First-principles data

Compound & Space group & Case & Functional & Remark & Electron affinity (EA) [eV] & experimental value \\
\hline
In2GaAs2Sb & P3m1 & (11-20) surface, 6.5 Å film & PBEsol & - & 4.6 & - \\
3R-WS2 & R3m & sheet, 3 layers & HSE06 & doubtful & 3.7 & - \\
KCdCl3 & Pnma & (010) surface, 8.1 Å film & PBE & - & 3.5 & - \\
CdCl2 & R-3m, no. 166 & freestanding sheet, 3 layers & LDA & - & 4.8 & - \\
MoWO6 & Amm2, no. 38 & freestanding sheet, 1 layer & r2SCAN & doubtful & 8.7 & - \\
AlN & Fm-3m & (001) surface, 8.1 Å film & HSE06 & - & 1.3 & AlN (phase not stated): electron affinity 1.9 eV (clean surface, approximate) \\
anatase TiO2 & I4_1/amd, no. 141 & (100) surface, 3.8 Å film & PBEsol & - & 4.8 & TiO2 (anatase, I41/amd): electron affinity 3.9 eV \\
HfSSe & P3m1, no. 156 & freestanding sheet, 1 layer & PBE+D3(BJ) & - & 5.0 & - \\
BiTlTe2 & R-3m, no. 166 & (10-10) surface, 7.9 Å film & PBE & - & 4.3 & - \\
MgS & - & (001) thin film, about 10 Å thick, with Ca for the outermost Mg & r2SCAN & - & 1.7 & - \\
zinc-blende SiC & - & (110) surface, 9.2 Å film, hydrogen-capped & PBE & - & 3.1 & - \\
stishovite (SiO2) & - & (001) surface, 4.0 Å film & PW91 & - & 5.1 & SiO2 (phase not stated): electron affinity 0.9 eV \\
PbSn3O4 & - & neutral tin vacancy defect (site 1 of 2) in a sheet, 32-atom cell & PBE+D3(BJ) & doubtful & 4.8 & - \\
Sc2GeHfO7 & Cm, no. 8 & (010) surface, 13.2 Å film & HSEsol & - & 2.3 & - \\
CuYTe2 & P3m1, no. 156 & (11-20) surface, 4.3 Å film & PBEsol & - & 3.6 & - \\
InScCdO4 & R3m, no. 160 & (11-20) surface, 8.7 Å film & HSE06+D3(BJ) & - & 3.5 & - \\
chalcopyrite SnBeP2 & - & (110) surface, 9.5 Å film & HSE06@PBE & - & 4.6 & - \\
Al5PAs4 & R3m, no. 160 & (11-20) surface, 6.0 Å film & PBE & - & 5.0 & - \\
SnBiSbTe4 & P21/m & sheet, 2 layers & PBE & - & 4.3 & - \\
PtS2 & P-3m1 & sheet, 2 layers & PBEsol & - & 4.6 & - \\
In5PAs4 & I-4m2, no. 119 & (100) surface, 8.6 Å film & r2SCAN & - & 4.0 & - \\
α-Ga2O3 & R-3c, no. 167 & (0001) surface, 4.5 Å film & HSE06@PBE & - & 3.6 & Ga2O3 (β): electron affinity 4 eV (bulk) \\
chalcopyrite MgSiN2 & I-42d & (110) surface, 4.9 Å film & PBEsol & - & 3.0 & - \\
tetradymite-type Bi2Te2Se & R-3m & sheet, 2 layers & HSEsol & - & 4.7 & - \\